{"compound": "TiOI", "space_group": "Pmmn", "system": "bands: r2scan, kelvin: 600", "method": "r²SCAN+DMFT on the frontier bands at 600 K, paramagnetic", "E_g (paramagnetic, frontier-band DMFT) [eV]": 1.5, "frontier-band DMFT long-time local moment [μ_B]": 1, "instantaneous local magnetic moment along one axis from DMFT on the frontier bands [μ_B]": 1}
{"compound": "VI2Br", "space_group": "Cmcm", "system": "kelvin: 600", "method": "PBEsol+DMFT on the frontier bands at 600 K, paramagnetic", "E_g (paramagnetic, frontier-band DMFT) [eV]": 0.00, "frontier-band DMFT long-time local moment [μ_B]": 1.9, "instantaneous local magnetic moment along one axis from DMFT on the frontier bands [μ_B]": 1.97}